Simulation summary

At the OFR2 level, CrMo5Ge2 (P-4m2) (remark: doubtful: it includes the strain energy of another functional's geometry) shows an energy of mixing from Cr3Ge and Mo3Ge in the Pm-3n structure of 32.7 meV/atom.